First-principles data

| Crystal | Case | Theory | Remark | Result |
|---|---|---|---|---|
| isolated Zr adatom at the A-type step (square microfacet) of Ni(111) | - | transition-state theory on r2SCAN+rVV10 with RPBE's prefactor | this method missed its lab check on barriers; the prefactor is assumed, and may be tenfold off | interlayer mass-transport rate per path, exchange mechanism, downward, at 25 °C 1.2e+08 s⁻¹; interlayer mass-transport rate per path, exchange mechanism, downward, at 100 °C 8.7e+08 s⁻¹; interlayer mass-transport rate per path, exchange mechanism, downward, at 250 °C 8.1e+09 s⁻¹; interlayer mass-transport rate per path, exchange mechanism, downward, at 400 °C 2.8e+10 s⁻¹ |
| non-crystalline In–Ga–Zn oxide with [In]:[Ga]:[Zn] = 2:3:1 | O atom (bonded to 2 In, 1 Ga and 1 Zn; 3.13 Å from the defect) at interstitial H (charge +1; as a hydroxyl; nearest metals Ga at 2.4 Å, Ga at 2.5 Å, Ga at 3.2 Å, Ga at 3.2 Å and In at 3.5 Å) | LAK on r2SCAN geometries | such values missed their lab check; a learned potential made the glass; includes a lasting rearrangement of the glass | electric quadrupole coupling constant C_Q of the O-17 nucleus -3.01 MHz |
| gaseous Ag2(C10H19N2)2 in the saturated vapor over solid Ag2(C10H19N2)2 (C10H19N2 has SMILES CC(C)(C)N=C1CCC(C)(C)[N-]1) | molecular crystal in the P21/c structure, primitive cell of 2 formula units | r2SCAN+rVV10//rev-vdW-DF2 | the same calculation in rev-vdW-DF2 missed its lab check on differences between like compounds; melting and decomposition are ignored; a very soft mode may overstate the entropy and pressure | mole fraction in the saturated vapor at a total pressure of 1 Torr 1 |
| Ru(0001) with a quarter monolayer of atomic oxygen adsorbed at hcp hollows in a (2×2) arrangement | C atom (in C8H20N2Si; bonded to 3 H and C; one of 4 alike) of reacted SiH2(NEt2)2 (split into C8H20N2Si (on O and Ru) and 2 × H (on Ru)), coverage 0.57 × 10¹⁴ cm⁻² | r2SCAN on r2SCAN+rVV10 geometries | other products may be lower | ground-state partial charge on C from Bader analysis 0.01 e; net Bader charge of the core-ionized carbon atom, core-hole charge included -1.07 e; Bader electrons gained by the adsorbate upon core-hole creation (overestimates the charge transfer) 0.31; range of initial-state C 1s core-level shifts among like atoms (max − min) 0.69 eV |